First-principles data

| Formula | Theory | Pressure coefficient dν/dP of the highest optical mode at Γ [cm⁻¹ per GPa] | Gruneisen parameter of the highest-frequency Gamma-point phonon | dω/dP of the highest Raman-active mode [cm⁻¹ per GPa] | Lowest mode Grüneisen parameter among Γ-point phonons above 50 cm⁻¹ | Bulk modulus from hydrostatic compression [GPa] | Frequency of the highest optical mode at q = 0 neglecting LO–TO splitting [cm⁻¹] |
|---|---|---|---|---|---|---|---|
| calcite-type aluminum orthoborate | r2SCAN | 3.76 | 0.66 | 3.76 | -0.08 | 221 | 1266 |